Computed values

## orthorhombic In2SnGeP4 in #42, +3% (001) biaxial strain
PET-OMAD-S (machine-learned potential) results
ΔE vs. the undeformed cell: 9.535 meV atom⁻¹
average in-plane stress (σxx + σyy)/2 (tensile > 0): 2.084 GPa

## tetragonal CuAuPt4Co2 in #99, +3% (110) biaxial strain
EAM (force field) results
ΔE vs. the undeformed cell: 12.39 meV atom⁻¹
average in-plane stress (σxx + σyy)/2 (tensile > 0): 4.502 GPa

## InAl2Sb3 in Imm2, +1.5% shear strain between [010] and [100]
DFT (LDA) results
ΔE vs. the undeformed cell: 0.420 meV atom⁻¹
shear stress component: 0.299 GPa

## monoclinic TaAs2 in #12, +2% equibiaxial strain in (001), other strain components zero
DFT (PBEsol) results
ΔE vs. the undeformed cell: 15.04 meV atom⁻¹
average in-plane stress (σxx + σyy)/2 (tensile > 0): 6.541 GPa